First-principles data

Mn₂LaSiN in Cmcm, #63 was studied in DFT (r2SCAN), where its net magnetic moment equals 0.00 μB/atom.
Mg4NiO5 in C2/m (spins up-up-down) was studied in DD-RSH-CAM, where its net magnetic moment equals 0.07 μB/atom.